First-principles data

compound, system, theory, remark, septet electronic energy relative to the quintet [eV]
gaseous W(PH3), name: (phosphine)tungsten, r2SCAN-D4//ωB97X-D3(BJ), a ground state's spin is unsure; the neutral has a lower form, -0.36
gaseous FeCl3⁺, "quintet, cation of: iron trichloride", PBE0-D3(BJ)//ωB97X-D3(BJ), a ground state's spin is unsure, 0.01
gaseous ReCl, name: rhenium monochloride, PBE0-D3(BJ)//ωB97X-D3(BJ), a ground state's spin is unsure, -0.19
gaseous MnCp(NH2)⁻, "quintet, anion of: amido(cyclopentadienyl)manganese", ωB97M-V//ωB97X-D3(BJ), -, 0.48
gaseous MnO⁻, "quintet, anion of: manganese monoxide", PBE0-D3(BJ)//ωB97X-D3(BJ), -, 0.09
gaseous Mo(acac)⁻, "quintet, anion of: (acetylacetonato)molybdenum", r2SCAN-D4//ωB97X-D3(BJ), a ground state's spin is unsure, 0.14
gaseous FeOF⁺, "quintet, cation of: fluorooxoiron", ωB97M-V//ωB97X-D3(BJ), a ground state's spin is unsure, 0.16